{"formula": "In3AsSb2", "sg": "P-3m1, no. 164", "case": "P3m1 atomic arrangement with 33% mixed pairs", "xc": "HSE06", "remark": "doubtful: it includes the strain energy of another functional's geometry", "formation energy [eV atom⁻¹]": -0.03}